| Crystal | Space group | Functional | Near-Fermi-level density of states (DOS, window half-width ≈ 0.4 eV) [states/eV per atom] |
|---|---|---|---|
| Ag3Ir3Mo2W4 | Pm, #6 | rSCAN | 0.617 |